* tetragonal Cd₂SSe [P-4m2, No. 115]: DFT-PBEsol compression modulus 57 GPa
* tetragonal ScYN₂ [P4/mmm, No. 123]: RPBE (remark: without LO-TO splitting) highest Γ-point phonon frequency 509 1/cm